Simulation summary

PdFeMn₂Ti₄ [I4̄m2]; SevenNet-0 (machine-learned potential); formation energy -0.46 eV/atom